Formula  Functional  Remark  Activation energy (E_a) relative to the adsorbed reactant state [eV]
the reaction AlCpI2* → AlCpI* + I* on Al-terminated NiAl(100)  r2SCAN+rVV10//rev-vdW-DF2  the same calculation in rev-vdW-DF2 missed its lab check; an adsorbate's ring lies on the surface, and has nearly left its metal  0.12